{"formula": "C4H10N2O2", "sg": "Pnma", "case": "+1.6% biaxial strain in the (100) plane", "xc": "r²SCAN+D4", "electron effective mass [m0]": 2.36}
{"formula": "C10H10F6IN2P", "sg": "C2/m", "xc": "HSE06+D3(BJ)", "remark": "doubtful", "electron effective mass [m0]": 2.30}